First-principles data

Sc6CdB2Sb (space group P4/mmm); PET-OMAD-S (machine-learned potential); G_VRH: 55.63 GPa; E_Hill: 134.9 GPa; C11: 178.4 GPa; C12: 29.09 GPa; C13: 28.00 GPa; C33: 176.5 GPa